r2SCAN on HSE06 geometries run on silicon-I, Se_Si-Au_Si associate, charge +2, spin 1/2, about Cs symmetry, nucleus: Se with 3 Si at 2.43 Å and 1 Au at 2.71 Å, part of the defect, 4.18 Å from the atom with the most spin (remark: the isotropic part lacks core polarization; in a test radical the isotropic part was over 25% off the all-electron value) finished: ⁷⁷Se isotropic hyperfine constant a_iso = -6.18 MHz, ⁷⁷Se anisotropic HFCC A_dip (A∥ = A_iso + 2A_dip) = 3.14 MHz